Computed values

At the DFT-r2SCAN level, Cd substituting for In in MgSc2In (space group Cmcm) (1 in 12) shows an energy of substitution of 0.65 eV.
According to DFT-HSE06, a thin film exposing the (101) face of Sr-Ag compound Sr2Ag (around 10 angstroms thick, outermost strontium swapped out for barium) has a density of states within about 0.2 eV of the Fermi energy of 0.812 states/eV per atom.
According to PET-OMat-S (machine-learned potential), S substituting for P (site 2 of 3) in Al7 As1 P3 Sb3 (space group R3m, #160) (1/9 substitution) has an energy of substitution of 0.19 eV.
At the r²SCAN+rVV10+SOC level, the (010) surface of Ta3Al (space group Cmcm) (9.5 Å film) shows a work function φ of 4.56 eV.
At the HISS+SOC level, the Nb-V-Tl compound Nb2V3Tl (space group Amm2, #38) shows a calculated band gap of 0.00 eV.
At the DFT-HSE06 level, the (100) face of In-Al compound InAl8 (space group I4/mmm, #139) (13.2 Å thin film) shows a calculated band gap of 0.00 eV.
At the CHGNet 0.3.0 (machine-learned potential) level, the (11-20) surface of Th2N2S (space group P-3m1) (8.0 Å film) shows a γ_surf of 0.69 J/m^2.
According to DFT-r2SCAN, the Ta-Nb-Mo compound TaNbMo10 (space group C2/m, #12) has a volume per atom of 16.0 Å³ per atom.
At the DFT-HSE06 level, the (11-20) face of Ti-Ta-Mo compound TiTa2Mo6 (space group P-31m, #162) (7.7 Å thin film) shows a calculated band gap of 0.00 eV.
According to DFT-PBEsol, a neutral P-on-Am antisite in AmP (space group Fm-3m) (32-atom cell) has a mean radial shift ⟨Δr⟩ of the defect's first neighbours (negative if inward) of -0.068 Å and a largest atomic shift in the host crystal of 0.068 Å.
At the DFT (LDA) level, a thin film exposing the (100) face of HfCuSi2 (hafnium copper silicide) (around 7 angstroms thick, outermost copper swapped out for gold) shows a work function φ of 4.92 eV.
According to HISS, the (100) face of Co2B (cobalt boride) (space group I4/mcm, #140) (9.8 Å thin film) (remark: doubtful: it includes the strain energy of another functional's geometry) has a γ_surf of 1.52 J/m^2.